Computed values

Task: estimate the HSEsol result for YAlN<sub>2</sub> [P4/mmm] (at the lattice parameters of ScAlN<sub>2</sub>) (remark: doubtful: the step to a band edge, which was taken from another method's bands, may not hold here).
Answer: calculated band gap 1.25 eV

Q: What does rigid-ion Morse (force field) give for wurtzite ZnO [P63mc] (-1.5% biaxial strain in the (0001) plane)?
A: The total energy per atom referenced to zero strain is 3.273 meV atom⁻¹ and the half-trace of the in-plane stress tensor (compression negative) is -3.079 GPa.